We ran DFT (r2SCAN) on Pd7Hf [#225] and found that its shear modulus is 60.7 GPa, its Young's modulus is 164 GPa, its Poisson ratio is 0.35, its density is 12.5 g/cm³, its hydrostatic bulk modulus is 187 GPa and its universal anisotropy index is 1.9.

When pyrochlore Ti2Lu2O7 is calculated with DFT (r2SCAN), the shear modulus is 112 GPa, the Young's modulus is 284 GPa, the Poisson ratio is 0.27, the density is 7.41 g/cm³, the hydrostatic bulk modulus is 211 GPa and the universal anisotropy index is 0.06. In experiments on it, the density is 7290 kg/m³, or 7.29 g/cm³.